## Ni4ZnIn [Amm2]
r²SCAN results
atomic volume: 12.3 Å^3/atom

## rhombohedral ordered TaTe₀.₅Se₁.₅ [R3m, no. 160]
rev-vdW-DF2 results
atomic volume: 23.0 Å^3/atom